Simulation summary

According to PBE+D3, a 2D form of Ga$_{4}$In$_{2}$SeS$_{5}$ in Cm (N = 2 layers) (remark: doubtful) has an ionization potential of 5.81 eV.

At the PBE+D3 level, a 2D form of GeS$_{2}$ in P4$_{2}$/nmc (N = 4 layers) shows an ionization potential of 5.67 eV.

Experiment gives the (110) surface of GaAs (F-43m) an ionisation energy of 5.49 eV ((110) face, photothreshold). According to HSE03, GaAs(1 1 0) (4.0 Å thick film) has an ionization potential of 5.53 eV.

At the HSE06@PBE level, a 2D form of WSSe in P-3m1 (N = 2 layers) (remark: doubtful) shows an ionization potential of 4.50 eV.

According to r2SCAN+rVV10, a 2D form of CdCl2-type CoCl$_{2}$ (1-layer-thick film) has an ionization potential of 6.87 eV.

At the PBE+D3 level, the (0001) surface of SiSn in R-3m (6.9 Å film, hydrogen-capped) shows an ionization potential of 4.57 eV.

At the DFT (PBEsol) level, the (111) surface of Li2O in Fm-3m (7.9 Å film) shows an ionization potential of 3.97 eV.

At the DFT-LDA level, ordered ZnS$_{0.25}$Se$_{0.5}$Te$_{0.25}$(11-20) in P3m1 (10.0 Å thick film) shows an ionization potential of 5.60 eV.

At the HSE06 hybrid DFT level, O substituting for N (next to 2 B) in a sheet of AlBN2 (1 in 16) shows an ionization potential of 2.28 eV.

According to r2SCAN meta-GGA, MgTe(10-10) in P6$_{4}$22 (14.2 Å thick film) has an ionization potential of 5.96 eV.

As measured, GaS (P63/mmc) has an ionisation energy of 6.5 eV. According to PBE+D4, a 2D form of GaS in R-3m (N = 3 layers) has an ionization potential of 5.77 eV.

At the DFT (PBE) level, ordered SrZr$_{0.5}$Ti$_{0.5}$O$_{3}$(1 0 0) in I4/m (8.4 Å thick film) shows an ionization potential of 6.13 eV.